* Ta7Nb8C16Sb in #2, spin polarization neglected: r2SCAN meta-GGA density 10.63 g/cm³, cohesive energy 7.71 eV/atom, states at Fermi level 0.298 per eV per atom
* LaZn3Ge in #63: r2SCAN meta-GGA density 7.05 g/cm³, energy above competing phases -4 meV/atom, cohesive energy 2.98 eV/atom, states at Fermi level 0.30 per eV per atom
* SrGa8Ge3Br32 in #12: rev-vdW-DF2 density 3.84 g/cm³, energy above competing phases 17 meV/atom
* ZrTi2N4 in Pnma: r2SCAN meta-GGA density 5.58 g/cm³, energy above competing phases 60 meV/atom, cohesive energy 6.56 eV/atom